Calculated properties

| Formula | Space group | Method | Result |
|---|---|---|---|
| Lu$_{4}$(Te$_{4}$O$_{10}$)(SO$_{4}$)$_{4}$ | P$\bar{1}$, no. 2 | r2SCAN | bandgap pressure coefficient α$_{P}$ -94.8 meV/GPa; theoretical band gap volume deformation potential 2.59 eV; theoretical hydrostatic deformation potential of the lowest direct gap (dE/d ln V) 2.51 eV; modulus of hydrostatic compression 27.3 GPa |
| Na2In2SiS6 | Cc | r2SCAN | nearest-neighbour bond length d(Si–S) 2.12 angstrom; nearest-neighbour bond length d(In–S) 2.45 angstrom; nearest-neighbour bond length d(Na–S) 2.75 angstrom |